Crystal; Space group; System; Theory; Remark; Result
Ge(111) surface covered with adsorbed hydrogen; -; reaction SiCl2(g) + H* → SiHCl2* (insertion in a surface bond) at a surface Ge atom, 1.25 nm² cell; r2SCAN+rVV10; not checked against measurements; "activation barrier relative to the adsorbed state 0.48 eV; TS energy vs. separated reactants -0.05 eV; energy barrier of the reverse step 2.06 eV"
wurtzite AlN; P63mc; Si on Al's site next to a vacancy of N, charge +1, spin 1/2, about Cs symmetry, nucleus: N with 4 Al at 1.88 to 1.90 Å, 4.88 Å from the atom with the most spin, mean of 2 alike; HSE06; -; "¹⁴N Fermi contact hyperfine constant 13.7 MHz; ¹⁴N anisotropic hyperfine constant b (A∥ = a + 2b) 1.92 MHz; ¹⁴N nuclear quadrupole coupling constant 0.12 MHz; η_EFG 0.66; integrated spin magnetization in the atom's Voronoi volume 0.042 electrons; s contribution to the site's PAW-sphere spin magnetisation 0.005 electrons"
one Ta atom on free-standing monolayer 1H-MoSe2 with two neighbouring empty Se columns; -; -; RPBE on r2SCAN+rVV10 geometries; "not checked against measurements; a trap on the path costs more to leave; leaving the opening costs more"; penetration barrier through the sheet from the landing site 0.52 eV
reaction Hf(MeCp)2(CH3)* → Hf(MeCp)2* + CH3* on Hf/N-terminated HfN(100); -; -; r2SCAN+rVV10//rev-vdW-DF2; this method puts whole depositions too far uphill; Δ_rE for separately adsorbed species -0.16 eV
bare (111) face of Cu2O; -; "Al atom (in C4H10AlO; bonded to O and C, and to 2 O of the surface) of reacted AlMe2(OiPr) (split into C4H10AlO (on Cu and O) and CH3 (on O)), coverage 0.81 per nm²"; r2SCAN ΔSCF on r2SCAN+rVV10 geometries; "its lab check passed, but had no case like this; another termination may be more stable; the surface is metastable, as it has a lower form; includes a rearrangement of the slab; its calibration, in a metal, may not carry over; other products may be lower"; Al 2p3/2 binding energy (referenced to the vacuum level of the adsorbate-free surface, calibrated to one measured line) 78.46 eV
Hf (hafnium); No. 194; Ru solute atom at an Hf lattice site near the I2 SF on (0001); r²SCAN; -; "nearest-neighbour distance of Ru at the site closest to the fault plane 2.574 Å; d_NN(Ru) far from the fault 2.628 Å; relaxation volume far from the fault -8.0 Å³"
SiMe3Cl adsorbed on hydroxylated monoclinic ZrO2(001), with 7.5 bridging OH per nm²; -; coverage 0.93 per nm², intact; r2SCAN+rVV10; at best metastable, as a reacted form is lower in r2SCAN+rVV10; "Bader net charge on the adsorbed molecule or its fragments 0.02 e; VL shift upon adsorption -0.70 eV"
4H-silicon carbide; No. 186; Cr_{i}, 4H polytype, charge +1, 1 unpaired electron, no free-carrier scattering, 1e20 defects/cm³; r2SCAN + T-matrix and Boltzmann transport; "this method missed its lab check on dopants that give free carriers; the defect's scattering is probably a little low; leaves out scattering by the defect's spin or reorientation"; "avg. phonon-defect relaxation rate 1/τ_def (f = 2 THz) 0.29 ns⁻¹; avg. phonon-defect relaxation rate 1/τ_def (f = 3 THz) 1.6 ns⁻¹; avg. phonon-defect relaxation rate 1/τ_def (f = 4 THz) 5.7 ns⁻¹; avg. phonon-defect relaxation rate 1/τ_def (f = 6 THz) 38 ns⁻¹; avg. phonon-defect relaxation rate 1/τ_def (f = 8 THz) 140 ns⁻¹; avg. phonon-defect relaxation rate 1/τ_def (f = 12 THz) 120 ns⁻¹"
bilayer of GaSe-type GaInS2 (S-In-Ga-S from the bottom) on SnS2 midway between AbC AbbA and AbC BccB stacking; -; sites lettered from the bottom, anions in capitals, strained to a common lattice; HSE06-D3(BJ) on r2SCAN+rVV10 geometries; not checked against measurements; electrostatic potential difference (vacuum above minus vacuum below) 447.9 mV
gas-phase reaction Hf(OMe)3(OiPr) → Hf(OMe)3 + OiPr; -; -; a collision-limit estimate on r2SCAN-D4//PBE0-D3(BJ); not checked against measurements; "log10 of an upper bound on the high-pressure rate constant in s⁻¹ at 200 °C -31.9; log10 of an upper bound on the high-pressure rate constant in s⁻¹ at 300 °C -22.8; log10 of an upper bound on the high-pressure rate constant in s⁻¹ at 400 °C -16.4"
amorphous In-Ga-Zn oxide (In:Ga:Zn = 2:3:1); -; "O atom (bonded to 1 In, 1 Ga and 1 Zn; 3.62 Å from the defect) at an O vacancy holding two H (charge +2; as one H on metal and a hydroxyl; the missing O was bonded to 2 In and 1 Ga; nearest metals Ga at 1.8 Å, In at 2.1 Å, In at 2.5 Å, Ga at 2.9 Å and Zn at 3.1 Å)"; LAK on r2SCAN geometries; "such values missed their lab check; a learned potential made the glass; the sign means little, as η is near 1"; NQCC C_Q for ¹⁷O -5.15 MHz
wurtzite GaN; P63mc; Fe on Ga's site next to Ge on Ga's site, charge 0, spin 2, about C1 symmetry, nucleus: Ga with 4 N at 1.92 to 1.96 Å, 3.15 Å from the atom with the most spin, the higher in isotropic coupling's size of 2 such; PBEsol on HSE06 geometries; -; "⁶⁹Ga quadrupole coupling constant -7.19 MHz; integrated spin magnetization in the atom's Voronoi volume 0.010 electrons"
monoclinic hafnium oxide; -; Ba_{Hf}–Ta_{Hf} center, charge 0, spin 1/2, about C1 symmetry, nucleus: Hf with 7 O at 1.97 to 2.45 Å, 2.27 Å from the atom with the most spin; r2SCAN on HSE06 geometries; this charge is never the stable one; integrated spin magnetization in the atom's Voronoi volume -0.012 electrons
pristine Al(111) after an uptake of 4.8 Br atoms nm⁻²; -; recoil ejection of AlBr from the surface, kick along the outward normal to the group AlBr as a whole with ligands that it shared with its neighbours, which has 7 Al-Al and 1 Br-Al bonds to the surface and whose Al lies 3.38 Å below the highest atom, 0.83 nm² cell at 0 K; r2SCAN molecular dynamics; not checked against measurements; "estimated final outward KE of escaped AlBr following a recoil of 3.276 eV 0.07 eV; estimated final outward KE of escaped AlBr following a recoil of 3.357 eV 0.17 eV; estimated final outward KE of escaped AlBr following a recoil of 3.607 eV 0.43 eV; estimated final outward KE of escaped AlBr following a recoil of 4.275 eV 0.95 eV"
monolayer of In2SSe2 adopting the α-In2Se3 structure, layer sequence Se–In–Se–In–S from top to bottom; -; the polar form is the one with its fourfold metal below, in the reversed form with its fourfold metal above, on the polar form's lattice; r2SCAN+rVV10; not checked against measurements; "top of the valence band at 0.30 of the distance from Γ to M referred to the vacuum level above -5.474 eV; conduction band edge at Γ with respect to the vacuum level above the slab -4.044 eV"
Si vacancy decorated with 4 H atoms near the interface of Si4O5N2 on Si(001); -; 3.4 Å into the Si from interface 1; r²SCAN; "one site in one model; a nearby site is lower; a lower state of another sort isn't counted; a broken-symmetry spin state; not checked against measurements"; passivation reaction energy ΔE_r (products minus reactants, H2 molecules as the atom reservoir, E_F at mid-gap of Si) -3.39 eV
amorphous ternary oxide containing gallium and zinc in a mole ratio of 1 to 1; -; "O atom (bonded to 3 Ga; 3.11 Å from the defect) at interstitial H (charge -1; as a hydroxyl; nearest metals Ga at 2.5 Å, Zn at 2.6 Å, Zn at 2.7 Å, Ga at 2.7 Å and Ga at 3.6 Å)"; r²SCAN; "such values missed their lab check; a learned potential made the glass; metals trap two of the electrons; includes a lasting rearrangement of the glass"; "NQCC C_Q for ¹⁷O 5.00 MHz; quadrupolar asymmetry 0.73"
bare CoSi2(111), ending in a Si-Co-Si trilayer; -; ordered monolayer of the carboxylic acid C11H5F17O2 (R-COOH → RCOO* + ½ H2, R = 1H,1H,2H,2H-perfluorodecyl), 2.34 molecules per nm², 2 per cell; r2SCAN+rVV10 on rev-vdW-DF2 geometries; "this kind of calculation missed its lab check; such changes were mostly too negative"; work function shift ΔΦ on coating -1.24 eV
diffusion of the pair of substitutional Ru and a vacancy on Al sites in bulk L12 Al3Sc; -; -; PBEsol; not checked against measurements; migration energy barrier 2.00 eV
initially clean ZrN(100) after adsorption of 9.5 S atoms per nm²; -; removal of one surface atom as Zr(g), 0.84 nm² cell; RPBE//r2SCAN+rVV10; "not checked against measurements; a rebuilt layer, which a real surface needn't reach; an upper bound; the slab may be too thin"; energy of removal at the most favourable site found, using surface ligands where any are needed 10.41 eV
α-cristobalite SiO2(101) surface with 4.9 single silanol groups/nm²; -; "reaction O-AlEt(OH)* + H2O → O-Al(OH)2* + C2H6 (co-reactant's ligand exchange; following O-H* + AlEt3 → O-AlEt2* + C2H6 and then O-AlEt2* + H2O → O-AlEt(OH)* + C2H6; the grafted Al is bonded to one O and one OH of the surface), 1.63 nm² cell"; r2SCAN+rVV10; includes a rearrangement of the surface; zero-point vibrational energy (ZPVE) correction to the adsorption energy prior to reaction 0.12 eV
a-InGaZnO4 (cooling rate 3 K/ps); -; "Ga atom (bonded to 4 O; 3.83 Å from the defect) at an O vacancy holding one H (charge -1; as H on metal; the missing O was bonded to 2 In and 1 Zn; nearest metals In at 1.8 Å, In at 1.9 Å, Zn at 2.2 Å, Ga at 3.3 Å and Zn at 3.5 Å)"; HSE06 on r2SCAN geometries; "such values missed their lab check; a learned potential made the glass; it may ionize in a larger cell; metals trap two of the electrons, and in HSE06 such forms are almost never as stable as charge +1"; ⁷¹Ga QCC (C_Q) -27.4 MHz
reaction Si2H6* → SiH3SiH2* + H* on Si-terminated Mo3Si(110) precovered with 3.7 N(CH3)2 per nm²; -; 1.35 nm² cell; rev-vdW-DF2; "this method missed its lab check on clean surfaces' barriers; the layer rearranges into a higher form than its reference, and a lower one may exist; an adsorbate has partly split; the saddle has no imaginary mode on a rigid slab; the search may have missed a lower arrangement of the layer"; E_a,rev (from separately adsorbed products) 0.47 eV
layered hexagonal Al0.67Sc0.33N co-doped with 2.08 cat% Ca and 2.08 cat% Si, held flat; -; stress-free, one quasi-random Al30Sc16SiCaN48 cell; LDA; not checked against measurements; "unit-cell edge length a 3.422 Å; lattice parameter c 4.229 Å"
gas-phase abstraction Mo((CH3)3CN)2Cl2 + H → Mo((CH3)3CN)2Cl + HCl; -; -; r2SCAN-D4//ωB97X-D3(BJ); the same calculation in ωB97M-V missed its lab check on transition metals' reaction enthalpies; ΔH_rxn at 298 K -4.0 kJ/mol
niobium impurity at the CSL Σ5 (310)[001] symmetric tilt boundary in fcc iridium; -; one solute atom per 0.94 nm²; r²SCAN; only its sign was checked against measurements; "solute-induced change in the work of separation per solute atom in the Rice-Wang model, lowest-energy site on either fracture surface (negative = embrittling) 0.04 eV; change in work of separation per unit area (solute at its most stable site on either fracture surface) 0.01 J/m^2"
amorphous indium gallium zinc oxide with an atomic ratio of In:Ga:Zn = 1:1:2; -; "Zn atom (bonded to 4 O and 1 H; to 4 O without the defect; 1.87 Å from the defect) at an O vacancy with one H 2.1 Å away (charge -1; as H on metal; the missing O was bonded to 1 Ga and 3 Zn; the metals nearest to the vacant site are Ga at 1.5 Å, Zn at 1.7 Å, Zn at 1.8 Å, Zn at 2.0 Å and Zn at 3.3 Å)"; r²SCAN; "such values missed their lab check; a learned potential made the glass; it may ionize in a larger cell; metals trap two of the electrons, and in HSE06 such forms are almost never as stable as charge +1"; "C_Q (e²qQ/h) of ⁶⁷Zn -11.2 MHz; quadrupolar asymmetry 0.63"
a single Zn adatom on monolayer 1T-PtSe2; -; -; r2SCAN+rVV10; -; "closest Se separation at the diffusion saddle point (lowest-barrier hop) 2.98 Å; adatom z coordinate at the saddle point of the easiest hop, with the clean surface's topmost atom at z = 0 2.34 Å; net atomic charge from Bader analysis at the saddle of the easiest hop 0.15 e; adatom local spin magnetic moment, magnitude, by Hirshfeld analysis at the saddle of the minimum-barrier hop 0.00 μB"
tetragonal (P42/nmc) HfO2 with Nd on 6.25% of the cation sites and compensating vacancies on 1.56% of the O sites; -; clamped to the polar phase's (001) plane at 0% biaxial strain, in its own lowest orientation, one quasi-random Hf30Nd2O63 cell; HSE06 on r2SCAN+rVV10 geometries; "not checked against measurements; the tetragonal cell is distorted, and is tetragonal only on average; 4f levels left out"; computed electronic band gap (counting any defect levels) 5.6 eV
tetragonal (P42/nmc) Hf0.5Zr0.5O2 with La on 6.25% of the cation sites and Ta on 6.25% of the cation sites; -; clamped to the polar phase's (001) plane at +2% biaxial strain, in its own lowest orientation, one quasi-random Hf14Zr14La2Ta2O64 cell; r2SCAN+rVV10; the tetragonal cell is distorted, and is tetragonal only on average; "mean La charge state from Bader partitioning, positive for electron loss 2.16 e; mean Hf charge state from Bader partitioning, positive for electron loss 2.72 e; mean Zr charge state from Bader partitioning, positive for electron loss 2.68 e; mean Ta charge state from Bader partitioning, positive for electron loss 3.01 e; mean O charge state from Bader partitioning, positive for electron loss -1.34 e"
amorphous ternary oxide containing gallium and zinc in a mole ratio of 2 to 1; -; "O atom (bonded to 2 Ga and 1 Zn; 2.73 Å from the defect) at an O vacancy holding two H (charge 0; as two H on metals; the missing O was bonded to 2 Ga and 2 Zn; nearest metals Zn at 1.7 Å, Ga at 2.0 Å, Ga at 2.2 Å, Zn at 2.4 Å and Zn at 3.5 Å)"; r²SCAN; "such values missed their lab check; a learned potential made the glass"; "NQCC C_Q for ¹⁷O 4.84 MHz; quadrupolar asymmetry 0.60"
FSG dielectric (SiOF) with [F] = 7 at.% (Si36F8O68); -; reaction Si-O + H2S → Si-SH + H-O of one molecule with one Si-O bond, at one 1.62 Å bond picked for a low transition state, with the attacked Si bonded to 1 F and 3 O, and the leaving O to 2 Si at an angle of 122° to the bond; r2SCAN+rVV10; the glass is a bond-switching model; "computed Γ-point band gap of the cell before the molecule is introduced 6.39 eV; computed supercell band gap at Γ with the unreacted molecule nearby 4.37 eV; computed Γ-point band gap of the cell at the transition state 5.34 eV; computed cell bandgap at the Γ point after the reaction 4.88 eV"